First-principles data

- trigonal Hf3SSeTe4 (P3m1, #156), -0.8% biaxial strain in the (0001) plane: r2SCAN+D3(BJ) DOS within ~0.2 eV of EF 0.162 states/eV per atom, E_strain 1.507 meV per atom, mean in-plane stress σ∥ (positive = tensile) -0.869 GPa
- Ca3Zn3Hg (Imm2): r2SCAN DOS within ~0.2 eV of EF 0.686 states/eV per atom
- rhombohedral AuPd (R-3m, #166), +3% biaxial strain in the (11-20) plane: r2SCAN DOS within ~0.2 eV of EF 0.628 states/eV per atom, mean magnitude of the group velocity on the Fermi surface 5.253 10⁵ m/s, E_strain 20.68 meV per atom, mean in-plane stress σ∥ (positive = tensile) 6.634 GPa
- tetragonal BiCaSbZn (I4/mmm, #139): r2SCAN-L DOS within ~0.2 eV of EF 0.140 states/eV per atom
- tetragonal Cr3MnTe4 (P-42m, #111): PBEsol DOS within ~0.2 eV of EF 0.974 states/eV per atom, spin polarization ratio near the Fermi energy 18.95 %, highest spin moment of any atom 3.344 μB, local orbital moment on the most magnetic species 0.034 μB
- monoclinic GaInLa3Pt3Sn (Pm, #6), -1.5% biaxial strain in the (100) plane: r2SCAN DOS within ~0.2 eV of EF 0.588 states/eV per atom, E_strain 5.172 meV per atom, mean in-plane stress σ∥ (positive = tensile) -2.464 GPa
- monoclinic Pt2Se3TaTe3 (Cm, #8), at 8 GPa: optB88-vdW DOS within ~0.2 eV of EF 0.477 states/eV per atom
- tetragonal Al5FeHf (P4/mmm, #123), -3.6% biaxial strain in the (110) plane: rSCAN (remark: doubtful: the average over energy may be far from the value at the Fermi level itself, and can even change the other way) DOS within ~0.2 eV of EF 0.346 states/eV per atom
- cubic Cu3S4Zn (P-43m, #215): LDA (VWN) DOS within ~0.2 eV of EF 0.665 states/eV per atom
- tetragonal Ag2AlAu (P4/mmm, #123): HSE06 DOS within ~0.2 eV of EF 0.250 states/eV per atom, mean magnitude of the group velocity on the Fermi surface 11.45 10⁵ m/s
- triclinic CoMn2O6V (P1, #1), on the lattice of CoMn2NbO6: PBEsol DOS within ~0.2 eV of EF 0.481 states/eV per atom, spin polarization ratio near the Fermi energy -96.01 %, highest spin moment of any atom 3.439 μB
- trigonal Au3In2 (P-3m1, #164): HSE06 DOS within ~0.2 eV of EF 0.225 states/eV per atom
- hexagonal AlPd2Y (P63/mmc, #194), +2% biaxial strain in the (0001) plane: r2SCAN-L DOS within ~0.2 eV of EF 0.575 states/eV per atom, mean in-plane stress σ∥ (positive = tensile) 3.526 GPa
- tetragonal Co5GePb (P4/mmm, #123): r2SCAN (remark: doubtful: the cell isn't fully relaxed) DOS within ~0.2 eV of EF 1.031 states/eV per atom, spin polarization ratio near the Fermi energy -61.64 %, highest spin moment of any atom 2.023 μB
- trigonal PdPt2Se6 (P-31m, #162), +1.5% shear strain between [11-20] and [1-100]: rev-vdW-DF2 DOS within ~0.2 eV of EF 0.272 states/eV per atom, E_strain 0.749 meV per atom, shear stress τ 0.771 GPa
- TiTa5Al2 (P-4m2), on the lattice of TiMo5Al2: HSE06 DOS within ~0.2 eV of EF 0.805 states/eV per atom
- Mg4RuCu3 (P4/mmm): PBEsol DOS within ~0.2 eV of EF 0.597 states/eV per atom
- tetragonal AlMn5Pb2 (I4/mmm, #139): HSE03 (remark: doubtful: it relaxed to a cell whose proportions differ from the given one's by over 8%) DOS within ~0.2 eV of EF 0.436 states/eV per atom, spin polarization ratio near the Fermi energy -27.46 %, Hill-averaged shear modulus GH 16.19 GPa, VRH Young's modulus 43.04 GPa, elastic constant C11 108.5 GPa, elastic constant C12 19.42 GPa
- cubic AlNiSn (F-43m, #216): rSCAN DOS within ~0.2 eV of EF 0.324 states/eV per atom, mean magnitude of the group velocity on the Fermi surface 9.906 10⁵ m/s
- rhombohedral Ca2Co3Zn (R-3m, #166): PBEsol+SOC DOS within ~0.2 eV of EF 0.764 states/eV per atom, highest spin moment of any atom 1.218 μB, largest orbital moment magnitude on any atom 0.082 μB
- tetragonal CuDyOSe (P4/nmm, #129), -2.25% biaxial strain in the (100) plane: PBEsol DOS within ~0.2 eV of EF 1.485 states/eV per atom, spin polarization ratio near the Fermi energy -98.18 %, highest spin moment of any atom 4.764 μB, E_strain 2.545 meV per atom, mean in-plane stress σ∥ (positive = tensile) -3.667 GPa
- orthorhombic NiOsPtRh (Pmmm, #47): WC DOS within ~0.2 eV of EF 1.427 states/eV per atom, mean magnitude of the group velocity on the Fermi surface 3.179 10⁵ m/s
- rhombohedral Cl6CsRe (R-3m, #166), at 1 GPa: LDA DOS within ~0.2 eV of EF 0.619 states/eV per atom, spin polarization ratio near the Fermi energy 87.33 %, highest spin moment of any atom 1.440 μB
- tetragonal CrCuV2 (P4/mmm, #123): LDA DOS within ~0.2 eV of EF 0.955 states/eV per atom, mean magnitude of the group velocity on the Fermi surface 2.599 10⁵ m/s
- monoclinic Al4CoCu4Ni (Cm, #8), at 3 GPa: LDA DOS within ~0.2 eV of EF 0.510 states/eV per atom
- orthorhombic Fe3Ni (Immm, #71): SOGGA DOS within ~0.2 eV of EF 1.074 states/eV per atom, mean magnitude of the group velocity on the Fermi surface 2.558 10⁵ m/s, spin polarization ratio near the Fermi energy -47.10 %, highest spin moment of any atom 2.552 μB
- Ni2Cu (P-3m1): r2SCAN-L DOS within ~0.2 eV of EF 1.212 states/eV per atom, mean magnitude of the group velocity on the Fermi surface 2.764 10⁵ m/s, spin polarization ratio near the Fermi energy -69.82 %, highest spin moment of any atom 0.536 μB
- rhombohedral Al3B2N3P2 (R3m, #160): SCAN DOS within ~0.2 eV of EF 0.095 states/eV per atom
- cubic AlInO3 (Pm-3m, #221): r2SCAN (remark: doubtful) DOS within ~0.2 eV of EF 0.223 states/eV per atom
- tetragonal yttrium dicarbide (I4/mmm, #139), +1.8% shear strain between [100] and [001]: HSE06 DOS within ~0.2 eV of EF 0.217 states/eV per atom, mean magnitude of the group velocity on the Fermi surface 10.65 10⁵ m/s, E_strain 0.268 meV per atom, shear stress τ 0.349 GPa
- SrMgSb (I4/mmm), on the lattice of CaMgSb: HSE06 DOS within ~0.2 eV of EF 0.185 states/eV per atom
- tetragonal Ru3V5 (P4/mmm, #123), +2.25% biaxial strain in the (001) plane, other dimensions held: LDA DOS within ~0.2 eV of EF 1.181 states/eV per atom